{"compound": "La2MgSnC", "space_group": "No. 123", "method": "r²SCAN", "R(450 nm) [%]": 47, "R(550 nm) [%]": 42, "R(633 nm) [%]": 44, "R(650 nm) [%]": 45}
{"compound": "Au2SnTe3", "space_group": "P-3m1", "method": "r²SCAN+rVV10", "R(450 nm) [%]": 70, "R(550 nm) [%]": 72, "R(633 nm) [%]": 76, "R(650 nm) [%]": 76}
{"compound": "Nb3V3Rh2", "space_group": "No. 155", "method": "r²SCAN", "R(450 nm) [%]": 63, "R(550 nm) [%]": 70, "R(633 nm) [%]": 69, "R(650 nm) [%]": 69}
{"compound": "Pd5BiTe", "space_group": "No. 123", "method": "r²SCAN", "R(450 nm) [%]": 42, "R(550 nm) [%]": 50, "R(633 nm) [%]": 57, "R(650 nm) [%]": 58}
{"compound": "Ti5Si2As", "space_group": "No. 140", "method": "r²SCAN", "R(450 nm) [%]": 45, "R(550 nm) [%]": 50, "R(633 nm) [%]": 48, "R(650 nm) [%]": 48}
{"compound": "Sc3SiC", "space_group": "No. 63", "method": "r²SCAN", "R(450 nm) [%]": 44, "R(550 nm) [%]": 42, "R(633 nm) [%]": 48, "R(650 nm) [%]": 49}
{"compound": "Pd3InP", "space_group": "P1", "method": "r²SCAN", "R(450 nm) [%]": 48, "R(550 nm) [%]": 52, "R(633 nm) [%]": 55, "R(650 nm) [%]": 56}
{"compound": "La6Si2ON", "space_group": "Fm-3m", "method": "r²SCAN", "R(450 nm) [%]": 43, "R(550 nm) [%]": 50, "R(633 nm) [%]": 47, "R(650 nm) [%]": 47}